Calculated properties

- barium indium nitride Ba<sub>6</sub>In<sub>5</sub>N [R-3c, no. 167]: r2SCAN average Bader charge of Ba 1.16 e, average Bader charge of In -1.02 e, average Bader charge of N -1.87 e
- barium tin fluoride Ba<sub>4</sub>Sn<sub>2</sub>F [I4/mmm, no. 139]: r2SCAN average Bader charge of Ba 1.22 e, average Bader charge of Sn -2.00 e, average Bader charge of F -0.89 e
- yttrium silver palladium oxide YAgPd<sub>6</sub>O<sub>8</sub> [Pm-3, no. 200]: r2SCAN average Bader charge of Ag 0.70 e, average Bader charge of Y 2.22 e, average Bader charge of Pd 0.85 e, average Bader charge of O -1.00 e
- ordered Ba<sub>0.5</sub>Sr<sub>0.5</sub>Si<sub>2</sub> [C222<sub>1</sub>, no. 20]: r2SCAN average Bader charge of Ba 1.23 e, average Bader charge of Sr 1.39 e, average Bader charge of Si -0.65 e